DFT results

## HfCoNiZn [#216]
r²SCAN results
Hf-5d N(EF) per eV per Hf atom: 0.53
Co-3d N(EF) per eV per Co atom: 0.25
Ni-3d N(EF) per eV per Ni atom: 0.35
Zn-3d N(EF) per eV per Zn atom: 0.013

## YPd12Bi3 [P4/mmm]
r²SCAN results
Y-4d N(EF) per eV per Y atom: 0.22
Pd-4d N(EF) per eV per Pd atom: 0.36
Bi-6s N(EF) per eV per Bi atom: 0.043
Bi-6p N(EF) per eV per Bi atom: 0.81

## Y8Si3Te3Se [R-3m]
r2SCAN+rVV10 results
Y-4d N(EF) per eV per Y atom: 0.59
Si-3p N(EF) per eV per Si atom: 0.10
Te-5s N(EF) per eV per Te atom: 0.002
Te-5p N(EF) per eV per Te atom: 0.059
Se-4p N(EF) per eV per Se atom: 0.017

## LaCeOs2P2O2 [P4mm]
r²SCAN results
O-2p N(EF) per eV per O atom: 0.032

## MgPd4Zn2Ge [#123]
r²SCAN results
Pd-4d N(EF) per eV per Pd atom: 0.24
Zn-3d N(EF) per eV per Zn atom: 0.007
Ge-4s N(EF) per eV per Ge atom: 0.13
Ge-4p N(EF) per eV per Ge atom: 0.48

## AuAs [#131]
r²SCAN results
Au-5d N(EF) per eV per Au atom: 0.069
As-4s N(EF) per eV per As atom: 0.037
As-4p N(EF) per eV per As atom: 0.20

## Cr2MnGaN [#25]
r²SCAN results
Cr-3d N(EF) per eV per Cr atom: 0.77
Mn-3d N(EF) per eV per Mn atom: 0.57
Ga-4s N(EF) per eV per Ga atom: 0.14
Ga-4p N(EF) per eV per Ga atom: 0.38
N-2p N(EF) per eV per N atom: 0.071

## Sr3Au2Sn3 [#63]
r²SCAN results
Sr-4d N(EF) per eV per Sr atom: 0.34
Au-5d N(EF) per eV per Au atom: 0.10
Sn-5s N(EF) per eV per Sn atom: 0.023
Sn-5p N(EF) per eV per Sn atom: 0.56

## Ti5Mn4Ag [#123]
r²SCAN results
Ti-3d N(EF) per eV per Ti atom: 0.60
Mn-3d N(EF) per eV per Mn atom: 0.74
Ag-4d N(EF) per eV per Ag atom: 0.082

## Ca3Ni8Cu [R-3m]
r²SCAN results
Ca-3d N(EF) per eV per Ca atom: 0.15
Ni-3d N(EF) per eV per Ni atom: 0.76
Cu-3d N(EF) per eV per Cu atom: 0.11

## Ca2BiIrO6 [#14]
r²SCAN results
Ca-3d N(EF) per eV per Ca atom: 0.031
Bi-6s N(EF) per eV per Bi atom: 0.078
Bi-6p N(EF) per eV per Bi atom: 0.063
Ir-5d N(EF) per eV per Ir atom: 1.44
O-2p N(EF) per eV per O atom: 0.21

## Ba2GaN [#62]
r2SCAN+rVV10 results
Ba-5d N(EF) per eV per Ba atom: 0.34
Ga-4s N(EF) per eV per Ga atom: 0.013
Ga-4p N(EF) per eV per Ga atom: 0.53
N-2p N(EF) per eV per N atom: 0.15

## CaPdCu4 [F-43m]
r²SCAN results
Ca-3d N(EF) per eV per Ca atom: 0.21
Pd-4d N(EF) per eV per Pd atom: 0.15
Cu-3d N(EF) per eV per Cu atom: 0.068

## Mg2Pd3Hg [#65]
r²SCAN results
Pd-4d N(EF) per eV per Pd atom: 0.10
Hg-5d N(EF) per eV per Hg atom: 0.019

## Co2PtS4 [#227]
r²SCAN results
Co-3d N(EF) per eV per Co atom: 0.55
Pt-5d N(EF) per eV per Pt atom: 0.63
S-3p N(EF) per eV per S atom: 0.31

## Ni2Pd5Pt2 [#12]
r²SCAN results
Ni-3d N(EF) per eV per Ni atom: 1.07
Pd-4d N(EF) per eV per Pd atom: 0.90
Pt-5d N(EF) per eV per Pt atom: 1.00